Formula	Case	Theory	Remark	Specific resistance added to the clean boundary's [fΩ m²]	Specific resistance [fΩ m²]	Mean electron reflection probability [%]	Landauer conductance per area [×10¹⁵ S/m²]
B solute at the fcc Ir Σ5 (001) twist boundary	solute in interstitial positions, 1.35 per nm² of boundary area	PBEsol with spin–orbit coupling + Landauer transport	the same calculation in r2SCAN missed its lab check on pure metals' clean boundaries; may not be converged	0.016	0.628	54.7	0.8711